Calculated properties

Intact adsorbed RuCp2 on 0.25 ML O(hcp)/Ru(0001)-(2×2) (areal coverage of 0.99 per square nanometer) was studied in r2SCAN on r2SCAN+rVV10 geometries, where its work function with the adsorbate equals 4.10 eV.